Computed values

CsMg2Rh8Ge2As3 [P4/mmm]; r2SCAN meta-GGA; heat of formation -0.57 eV per atom
tetragonal Ta₄NiSi [P4/mcc]; r2SCAN meta-GGA; heat of formation -0.44 eV per atom
monoclinic Sc₄Zr₉S₂₄ [C2/m]; r2SCAN meta-GGA; heat of formation -1.88 eV per atom
K3Y2Zr4Co4Bi5Se2 [R3m]; r2SCAN+rVV10; heat of formation -0.74 eV per atom
tetragonal LiCoPt₂ [P4/mmm]; r2SCAN meta-GGA; heat of formation -0.32 eV per atom
monoclinic LaZr₃N₅ [C2/m]; r2SCAN meta-GGA; heat of formation -1.81 eV per atom
orthorhombic LiAlSiO₄ [Pnma]; r2SCAN meta-GGA; heat of formation -2.99 eV per atom; vs lab value: LiAlSiO4 (phase not stated): formation enthalpy = -2124.2 kJ/mol (298 K)
tetragonal Mg₃WN₄ [I-42m]; HSE06 hybrid DFT; heat of formation -0.87 eV per atom
monoclinic Cu₄NiPt₄IrTe₁₁I₄ [C2/m]; r2SCAN+rVV10; heat of formation -0.24 eV per atom
orthorhombic Co₂IrPt [Cmcm]; r2SCAN meta-GGA; heat of formation -0.05 eV per atom
rhombohedral Sc₃Zr₇Pt₇Au₃Pb₇Sn₃ [R3m]; r2SCAN+rVV10; heat of formation -0.87 eV per atom
orthorhombic Sr₈Bi₁₂O₂₅ [Pmm2]; r2SCANh; heat of formation -1.92 eV per atom
γ2-Mn₅Al₈ [R3m]; r2SCAN meta-GGA; heat of formation -0.18 eV per atom; vs lab value: formation enthalpy = -40.8 kcal/mol (298 K)
cubic Na₂HgTe [Fm-3m]; r2SCAN+rVV10; heat of formation -0.76 eV per atom
monoclinic LiAc₂NbO₆ [P2₁/c]; r2SCAN meta-GGA; heat of formation -3.31 eV per atom
tetragonal LiMg₁₂Ni₄TcO₁₈ [P4/nmm]; r2SCAN+U; heat of formation -2.48 eV per atom
V7Si16 [F222]; r2SCAN meta-GGA; heat of formation -0.35 eV per atom
trigonal CsScTeSe [P-3m1]; r2SCANh; heat of formation -1.68 eV per atom
Ba32Y16CuO48F15 [Cm]; r2SCAN meta-GGA; heat of formation -3.41 eV per atom
InGa3O6 [P-1]; r2SCANh; heat of formation -2.03 eV per atom
orthorhombic Ti₂WN₄ [Cmmm]; r2SCAN meta-GGA; heat of formation -1.17 eV per atom
hexagonal Au₂InBi₂ [P6₃/mmc]; r2SCAN+rVV10; heat of formation -0.02 eV per atom
monoclinic Zr₃PbC₂Bi [P2/m]; r2SCAN meta-GGA; heat of formation -0.75 eV per atom
trigonal Y₅Cu₄Sb₃ [P-3m1]; r2SCAN meta-GGA; heat of formation -0.77 eV per atom
LuY8Mn7O24 [P-1]; r2SCAN+U; heat of formation -3.13 eV per atom
Li6Co7 [P6/m]; r2SCAN meta-GGA; heat of formation 0.23 eV per atom
PdW2N3 [P-6m2]; DFT (PBEsol); heat of formation -0.45 eV per atom
TiTa11WSi3B14 [Pmmn]; r2SCAN meta-GGA; heat of formation -0.80 eV per atom
orthorhombic iron sesquioxide [Cmc2₁]; HSE06 hybrid DFT; heat of formation -1.69 eV per atom; vs lab value: Fe2O3 (R-3c): formation enthalpy = -824.2 kJ/mol
trigonal CsBi₆Hf₁₅N₁₂ [P-31m]; r2SCAN meta-GGA; heat of formation -1.36 eV per atom
rhombohedral WTeSe [R3m]; r2SCAN+rVV10; heat of formation -0.32 eV per atom
monoclinic Pm₂Ti₂O₇ [P2₁]; r2SCAN meta-GGA; heat of formation -3.61 eV per atom